Simulation summary

1. Pca2₁ HfO2 with 6.25% Ti on the cation sites, (111) film, in-plane biaxial strain -1%, a single quasi-random Hf30Ti2O64 configuration: HSE06 on r²SCAN+rVV10 geometries (remark: not checked against measurements) calculated band-gap energy (counting any defect levels) 4.71 eV
2. rock-salt ZnO doped with 4.17 at.% Be (cation basis), fully relaxed Zn46Be2O48 supercell, one special quasi-random structure: HSE06 on r²SCAN+rVV10 geometries (remark: this method missed its lab check) calculated band-gap energy (counting any defect levels) 2.86 eV
3. parallel bilayer of CdI2-type PbCl2 on InSe in AbbA CaB stacking, stacking written from the bottom layer up, anion sites capitalized, lattice mismatch fully accommodated by strain: DFT-LDA (remark: not checked against measurements) calculated band-gap energy 1.34 eV
4. 180° domain wall on (110) in polar orthorhombic (Pca21) Hf0.75Zr0.25O2, a twin that exchanges a and b, by the operation (b,a,-c), cations ordered with one Zr in each 12-atom cell: r²SCAN+rVV10 (remark: not checked against measurements) calculated band-gap energy (of a single domain, on the supercell's k-mesh) 4.71 eV, calculated band-gap energy (with the walls, on the supercell's k-mesh) 4.47 eV, VBM shift relative to a single domain 0.18 eV, CBM relative to the single-domain CBM -0.05 eV
5. wz-GaN with a cation-site Lu concentration of 16.7%, (0001) film, in-plane biaxial strain +3%, a single quasi-random Ga40Lu8N48 configuration: r2SCAN meta-GGA (remark: the same calculation in HSE06 missed its lab check) calculated band-gap energy (counting any defect levels) 1.94 eV
6. perovskite SrHfO3 with 1 Sc for Hf and 1 Nb for Hf in 8 formula units, lowest arrangement found, stress-free, space group P-1: DD-PBE0 on r²SCAN+rVV10 geometries (remark: not checked against measurements) calculated band-gap energy 5.07 eV
7. Mg-Ta co-doped h-BN-like AlN (25% Mg, 12.5% Ta of cation sites), constrained to be planar, on a wurtzite-phase (0001) template at 0% epitaxial strain, single quasirandom Al30Mg12Ta6N48 supercell: HSE06 on r²SCAN+rVV10 geometries (remark: this method missed its lab check) calculated band-gap energy (counting any defect levels) 1.59 eV
8. wz-Ga0.75Sc0.25N with a cation-site In concentration of 2.08%, fully relaxed Ga35Sc12InN48 supercell, one special quasi-random structure: HSE06 hybrid DFT (remark: this method missed its lab check) calculated band-gap energy (counting any defect levels) 3.54 eV
9. wz-GaN with a cation-site B concentration of 4.17%, (0001) film, in-plane biaxial strain 0%, a single quasi-random Ga46B2N48 configuration: DFT-LDA (remark: the same calculation in HSE06 missed its lab check) calculated band-gap energy (counting any defect levels) 2.23 eV
10. an α-In2Se3-type monolayer of Ga2Se3, at +2% biaxial strain, relaxed from a polar start, fourfold metal below and sixfold above: r²SCAN+rVV10 (remark: not checked against measurements; another form is lower than the polar one) calculated band-gap energy 1.30 eV
11. tetragonal (P42/nmc) ZrO2 with In on 3.12% of the cation sites and Ta on 3.12% of the cation sites, stress-free, one quasi-random Zr30InTaO64 cell: DFT (PBEsol) (remark: not checked against measurements) calculated band-gap energy (counting any defect levels) 3.93 eV
12. monoclinic (P21/c) HfO2 with Ba on 9.38% of the cation sites and compensating vacancies on 4.69% of the O sites, stress-free, one quasi-random Hf29Ba3O61 cell: HSE06 on r²SCAN+rVV10 geometries (remark: not checked against measurements) calculated band-gap energy (counting any defect levels) 4.89 eV